Simulation summary

HfSnSe2S2 (Cm, no. 8)
functional: MACE-MPA-0+D3(BJ) (machine-learned potential)
volume: 23 A^3/atom

HgCdS2 (Cm)
functional: GGA-PBE
cell length a: 15.57 angstrom
lattice parameter b: 4.219 angstrom
unit-cell parameter c: 10.02 angstrom

(11-20)-oriented Mg2ZnSTe2 surface (P3m1, no. 156), 6.5 Å slab
functional: HSE06@PBE
electron affinity: 3.3 eV

3R-WS2 (R3m, no. 160), atomically thin sheet, 1L
functional: PET-OMat-S+D3(BJ) (machine-learned potential)
energy of cleavage: 0.5 J/m2